First-principles data

## stibnite Sb2S3 (Pnma), sheet, 3 layers
PBE+D3(BJ) results
VBM depth below vacuum: 5.36 eV

## Pb3SnI8 (P2/m), sheet, 2 layers
PBE0@PBE results
remark: doubtful: the step to a band edge, which was taken from another method's bands, may not hold here
VBM depth below vacuum: 6.74 eV